crystal	space group	theory	remark	energy of formation [eV per atom]
B$_{2}$CHoRh$_{2}$	I4/mmm	DFT (r2SCAN)	not the ground state	-0.70
GaO$_{4}$Ta	Pnc2	SevenNet-0 (machine-learned potential)	-	-2.44